Task: estimate the r²SCAN+rVV10 result for C12H10MgO5S (space group C2/c).
Answer: quadrupole coupling size (S) 4.55 MHz and highest NQR line (S) 2.45 MHz